Simulation summary

Zn2TeO5 [No. 15], missing O atom by the study of a defect (r2SCAN, against HSE06's band edges) → defect formation energy E_f (E_F at midgap, most favorable chemical potentials) 1.17 eV